Calculated properties

## Ba2Sr2PdO5 (Immm)
DFT-r2SCAN results
calculated lowest direct bandgap: 1.21 eV

## HfGeS (P4/nmm, #129)
r2SCAN+rVV10 results
flat-surface absorptance averaged over the solar spectrum: 53 %
−ε′/ε″ (633 nm): 0.00
R(633 nm): 42 %
visible light transmission (VLT) at 10 nm film thickness: 31 %
reflectance difference between polarizations at 633 nm: 1 points
Ep,mid/Ep,max of the three principal plasma energies: 1

## La2BaO4 (Pnma, #62)
DFT-HSE06 results
calculated Eg: 4.57 eV

## Ta2N3 (P-4m2, #115)
r2SCAN, harmonic results
minimum optical phonon frequency at q = 0 (r2SCAN, imaginary given as negative): 132 cm⁻¹
r2SCAN wavenumber of the highest optical mode at Γ excluding the non-analytical term: 789 cm⁻¹
DFT (r2SCAN) frequency of the lowest-lying period-doubling lattice mode (imaginary taken as negative): 82 cm⁻¹
largest imaginary phonon frequency (r2SCAN, given as negative, 0 if none): 0 cm⁻¹
max. phonon freq. (r2SCAN): 819 cm⁻¹
⟨ωph⟩ (r2SCAN): 417 cm⁻¹

## Tl7Li3 (P6_3mc, #186)
DFT-r2SCAN results
formation energy: -0.11 eV atom⁻¹

## Sn2Hg2BaK (P-3m1, #164)
DFT-r2SCAN results
remark: the magnetic order is undecided
largest atom-resolved magnetic moment: 0.09 μ_B
saturation magnetization: 0.04 T
modulus of the electron spin polarization P(EF): 62 %
FM stabilisation energy against the most favourable competing order: 3 meV per magnetic atom

## AlLuO3 (P6_3/mmc, #194)
r2SCAN, of the electrons alone, at long wavelengths results
refr. index: 1.895
birefringence Δn: 0.057
measured: AlLuO3 (Pnma): refractive index 1.94 (298 K, Ce-activated)

## Al2PbS4 (I-4, #82)
r2SCAN+rVV10 results
highest Γ-point phonon frequency without LO–TO splitting: 464 cm⁻¹
Raman shift of the strongest line from 120 to 400 cm⁻¹: 162 cm⁻¹
scattering efficiency S of the strongest band at Raman shifts from 120 to 400 cm⁻¹: 623.8 10⁻⁹ per cm and steradian
total Raman scattering efficiency in the 120–400 cm⁻¹ range (excluding LO modes): 1386.4 10⁻⁹ per cm and steradian
integrated intensity of the strongest Raman peak between 120 and 400 cm⁻¹ relative to the whole spectrum: 23 %